At the SevenNet-l3i5 (machine-learned potential) level, Au2AgPd (space group P-6m2) shows a minimum optical phonon frequency ω_min at the Γ point (imaginary modes negative) of 41.45 cm-1.

According to LDA, ScCu₂InO₄ (space group No. 164) has a minimum optical phonon frequency ω_min at the Γ point (imaginary modes negative) of 41.78 cm-1.